Calculated properties

Crystal  Symmetry  Case  Functional  Remark  Result
AlB2N3  Cm  +2% axial strain along [001] at fixed cross-section  PBE  -  energy relative to the unstrained cell 6.482 meV/atom; uniaxial stress, positive in tension 11.92 GPa
CdI2-type SnSe2  -  [11-20] axis strained uniaxially by +0.5%  PBE+D3(BJ)  -  energy relative to the unstrained cell 0.175 meV/atom; uniaxial stress, positive in tension 0.434 GPa
GaAlO3  R3c  -1.6% biaxial strain in the (0001) plane  MACE-MPA-0 (machine-learned potential)  -  energy relative to the unstrained cell 7.588 meV/atom; mean in-plane stress, positive in tension -8.329 GPa
RuCu3  P4/mmm  shear strain of +4.5% between the [110] and [001] directions  PET-OMAD-S (machine-learned potential)  -  energy relative to the unstrained cell 7.139 meV/atom; shear stress 4.260 GPa
B4N3As  Pmm2  (100)-plane biaxial strain: +1%, cell clamped out of plane  GFN1-xTB (tight binding)  -  energy relative to the unstrained cell 3.512 meV/atom; mean in-plane stress, positive in tension 7.194 GPa
YLuTa2O8  P2  biaxially strained by +1.2% in the (010) plane  MACE-MPA-0+D3(BJ) (machine-learned potential)  -  energy relative to the unstrained cell 3.394 meV/atom; mean in-plane stress, positive in tension 3.677 GPa
Ge3Si3N8  C2  -3% uniaxial strain along [001], other dimensions held  PBEsol  -  energy relative to the unstrained cell 9.971 meV/atom; uniaxial stress, positive in tension -10.03 GPa
SiC  Imm2  biaxially strained by -3% in the (001) plane  PBE  -  energy relative to the unstrained cell 24.70 meV/atom; mean in-plane stress, positive in tension -12.19 GPa
CoNi3Si8  Pmmm  biaxially strained by +1% in the (001) plane  GFN1-xTB (tight binding)  -  energy relative to the unstrained cell 1.210 meV/atom; mean in-plane stress, positive in tension 1.316 GPa
SnGe2Si3N8  Pm  +1% uniaxial strain along [010]  PET-OMat-S (machine-learned potential)  -  energy relative to the unstrained cell 1.390 meV/atom; uniaxial stress, positive in tension 3.567 GPa
ordered Cd0.75Hg0.25Te  P3m1  biaxially strained by +0.5% in the (0001) plane  Stillinger-Weber (force field)  -  energy relative to the unstrained cell 0.412 meV/atom; mean in-plane stress, positive in tension 0.386 GPa
Bi2FeAlO6  R-3  -2% biaxial strain in the (0001) plane  SevenNet-l3i5 (machine-learned potential)  -  energy relative to the unstrained cell 3.812 meV/atom; mean in-plane stress, positive in tension -2.568 GPa
Ba3ZrTi2O9  Amm2  biaxially strained by +1% in the (100) plane  rigid-ion Morse (force field)  doubtful  energy relative to the unstrained cell 2.408 meV/atom; mean in-plane stress, positive in tension 2.795 GPa
Ni3Fe  R-3m  biaxially strained by -1.5% in the (0001) plane  PET-OMat-S (machine-learned potential)  -  energy relative to the unstrained cell 5.149 meV/atom; mean in-plane stress, positive in tension -0.576 GPa
211 MAX phase V2AlC  -  [0001] axis strained uniaxially by +3%  PET-OMat-S (machine-learned potential)  -  energy relative to the unstrained cell 8.674 meV/atom; uniaxial stress, positive in tension 7.940 GPa
BaSrTiSnO6  Pmmm  biaxially strained by +1.2% in the (100) plane  rigid-ion Morse (force field)  -  energy relative to the unstrained cell 3.162 meV/atom; mean in-plane stress, positive in tension 3.166 GPa
ilmenite-type MnNiO3  R-3  (0001)-plane biaxial strain: +1.6%, cell clamped out of plane  PET-OMat-S (machine-learned potential)  -  energy relative to the unstrained cell 6.428 meV/atom; mean in-plane stress, positive in tension 6.266 GPa
PtNi2  Immm  [100] axis strained uniaxially by -1%  PET-OMat-S (machine-learned potential)  -  energy relative to the unstrained cell 0.970 meV/atom; uniaxial stress, positive in tension -2.513 GPa
ZnInAlO4  Imma  shear strain of +1.12% between the [100] and [001] directions  PBE  -  energy relative to the unstrained cell 0.433 meV/atom; shear stress 1.073 GPa
AuAgTe4  P2/c  [010] axis strained uniaxially by -0.75%  PBEsol  -  energy relative to the unstrained cell 0.128 meV/atom; uniaxial stress, positive in tension -0.186 GPa
CuHFCl  R3m  (0001)-plane biaxial strain: +2%, cell clamped out of plane  LDA  -  energy relative to the unstrained cell 4.100 meV/atom; mean in-plane stress, positive in tension 2.082 GPa
Hf2TiN3  Immm  (001)-plane biaxial strain: +1.6%, cell clamped out of plane  PET-OMat-S (machine-learned potential)  -  energy relative to the unstrained cell 10.25 meV/atom; mean in-plane stress, positive in tension 8.889 GPa
HfZrN2  P-6m2  -2.25% uniaxial strain along [1-100], other dimensions held  PET-OMAD-S (machine-learned potential)  -  energy relative to the unstrained cell 8.573 meV/atom; uniaxial stress, positive in tension -10.80 GPa
Au2BiScO4  P-3m1  +1.5% biaxial strain in the (0001) plane  SevenNet-l3i5 (machine-learned potential)  -  energy relative to the unstrained cell 2.457 meV/atom; mean in-plane stress, positive in tension 1.574 GPa